Computed values

We ran HISS on P on Si's site with added H near the interface of nitrided SiO2 on the polar faces of 4H-SiC (depth 3.3 Å into 4H-SiC measured from interface 1, the (0001) Si face of 4H-SiC facing nitrided SiO2) (remark: one site in one model; the passivant doesn't stay bonded at the defect; the same calculation in HSE06 missed its lab check) and found that its +1/0 trap level above the valence band edge of 4H-SiC is 1.85 eV.